Co21B6Ge2 (Fm-3m), Cu atom occupying a Co lattice site (next to 12 Co), on 1 of 21 sublattice sites by DFT (PBEsol) => density of states within about 0.4 eV of the Fermi level 1.032 states/eV per atom, spin polarisation near the Fermi level -37.45 %, net spin moment of the cell 17.43 μB, largest spin moment on one atom 1.175 μB
Hf3Se4Te2 (P3m1), neutral Se vacancy (site 1 of 4), 36 atoms per supercell by rVV10 => density of states within about 0.4 eV of the Fermi level 0.342 states/eV per atom
Sc5As3 (P63/mcm), neutral Sc vacancy (8-fold site), 48 atoms per supercell by HSE06 hybrid DFT => density of states within about 0.4 eV of the Fermi level 0.531 states/eV per atom
CuSr2Ba2 (P4/mmm), Au atom occupying a Cu lattice site, doped with 12.5% gold by r2SCAN meta-GGA => density of states within about 0.4 eV of the Fermi level 1.032 states/eV per atom
Ga5PtCa (P4/mmm), Al atom occupying a Ga lattice site (12-fold site), on 1 of 20 sublattice sites by r2SCAN meta-GGA => density of states within about 0.4 eV of the Fermi level 0.280 states/eV per atom
Pd9NbTi2 (P4/mmm), neutral Pd vacancy (site 4 of 4), 48 atoms per supercell by DFT (PBEsol) => density of states within about 0.4 eV of the Fermi level 1.059 states/eV per atom
Sn8IrLa2 (Cmmm), Bi atom occupying a Sn lattice site (site 2 of 3), on 1 of 24 sublattice sites by HSE06 hybrid DFT => density of states within about 0.4 eV of the Fermi level 0.375 states/eV per atom
Hf2TiMoSi2 (P21/m) by r2SCAN+SOC => density of states within about 0.4 eV of the Fermi level 0.597 states/eV per atom
Nb7TaAsP7 (P2), neutral Nb vacancy (site 3 of 5), 32 atoms per supercell by r2SCAN-L => density of states within about 0.4 eV of the Fermi level 0.426 states/eV per atom
WTi2IrO8 (Cmm2), F substituting for O (site 2 of 4), 6.25% F by DFT (PBEsol) => density of states within about 0.4 eV of the Fermi level 0.295 states/eV per atom
TaSi6C7 (R3m) by DFT (PBEsol) (remark: doubtful: the average over energy may be far from the value at the Fermi level itself, and can even change the other way) => density of states within about 0.4 eV of the Fermi level 0.159 states/eV per atom
Pd4Ga3Ge (R3), neutral Ge vacancy, 32-atom cell by HSE06 hybrid DFT => density of states within about 0.4 eV of the Fermi level 0.245 states/eV per atom
WTaSe3Te (P-6m2) by TM => density of states within about 0.4 eV of the Fermi level 0.427 states/eV per atom
Ag3Y2LaMg3 (Amm2) by LAK => density of states within about 0.4 eV of the Fermi level 0.784 states/eV per atom
tetragonal YC2 (I4/mmm) by DFT-LDA => density of states within about 0.4 eV of the Fermi level 0.266 states/eV per atom
CrIn2TeO8 (Cmmm), F atom occupying an O lattice site (next to 1 Cr), on 1 of 16 sublattice sites by DFT (PBEsol) => density of states within about 0.4 eV of the Fermi level 0.203 states/eV per atom, spin polarisation near the Fermi level 88.76 %, net spin moment of the cell 4.984 μB, largest spin moment on one atom 2.233 μB